crystal & space group & case & method & remark & result \\
\hline
β-Ga2O3 & - & Al_Ga-Fe_Ga associate, charge +1, spin 2, on the Ga site with 6 O at a mean 2.00 Å and the Ga site with 6 O at a mean 2.00 Å, about C1 symmetry, nucleus: Fe with 6 O at 1.86 to 2.18 Å, part of the defect and with the most spin & DFT-HSE06 & the ground state is unsure & N↑ − N↓ in the atom's Voronoi cell 3.645 electrons; PAW-sphere s spin population of the atom 0.018 electrons; local p-channel spin population (PAW-sphere projection) 0.028 electrons; Nd↑ − Nd↓ in the atom's PAW sphere 3.573 electrons \\
zincblende InP & - & O_P-Si_In associate, charge +1, spin 1/2, about Cs symmetry, nucleus: In with 4 P at 2.55 to 2.57 Å, 4.16 Å from the atom with the most spin, mean of 2 alike & PBEsol on HSE06 geometries & this charge is never the stable one & N↑ − N↓ in the atom's Voronoi cell 0.013 electrons \\
monoclinic HfO2 & P2_1/c & Mg_Hf-W_Hf associate, charge -2, spin 1, about C1 symmetry, nucleus: Hf with 7 O at 2.04 to 2.24 Å, 3.42 Å from the atom with the most spin & DFT-HSE06 & - & N↑ − N↓ in the atom's Voronoi cell 0.003 electrons; Nd↑ − Nd↓ in the atom's PAW sphere 0.002 electrons \\
HfZrO4 & Pc & W on Hf's site next to a vacancy of O, polar orthorhombic phase, Hf and Zr in alternate (001) planes, charge +3, spin 1/2, on the O site with 2 Hf and 2 Zr at a mean 2.19 Å, about C1 symmetry, nucleus: W with 6 O at 1.81 to 2.13 Å, part of the defect and with the most spin & DFT-HSE06 & - & N↑ − N↓ in the atom's Voronoi cell 0.735 electrons; PAW-sphere s spin population of the atom 0.048 electrons; local p-channel spin population (PAW-sphere projection) 0.003 electrons; Nd↑ − Nd↓ in the atom's PAW sphere 0.716 electrons; atomic f spin population ρf (PAW sphere) 0.001 electrons \\
cubic GaP & - & Pt_Ga, charge -2, spin 1/2, about Cs symmetry, nucleus: P with 3 Ga at 2.31 to 2.33 Å and 1 Pt at 2.32 Å, 2.32 Å from the atom with the most spin, mean of 2 alike & PBEsol on HSE06 geometries & - & N↑ − N↓ in the atom's Voronoi cell 0.054 electrons \\
wurtzite GaN & - & Cd_Ga-F_i associate, charge -1, spin 1/2, about C1 symmetry, nucleus: F with 3 Ga at 1.99 to 2.17 Å, 1 N at 2.24 Å and 1 Cd at 2.37 Å, part of the defect, 2.24 Å from the atom with the most spin & r²SCAN on HSE06 geometries & - & N↑ − N↓ in the atom's Voronoi cell 0.045 electrons \\
4H-SiC & P6_3mc & Al_Si-Be_Si associate, 4H polytype, charge -1, spin 1, on the hexagonal site of Si and the hexagonal site of Si, about C1 symmetry, nucleus: Si with 4 C at 1.86 to 1.90 Å, 1.86 Å from the atom with the most spin & DD-PBE0 on HSE06 geometries & the ground state is unsure & N↑ − N↓ in the atom's Voronoi cell 0.007 electrons \\
diamond cubic Si & Fd-3m & Bi_Si-S_Si associate, charge 0, spin 1/2, about Cs symmetry, nucleus: Si with 4 Si at 2.34 to 2.36 Å, 5.82 Å from the atom with the most spin, mean of 2 alike & PBEsol on HSE06 geometries & probably depends on the cell's size & N↑ − N↓ in the atom's Voronoi cell 0.006 electrons \\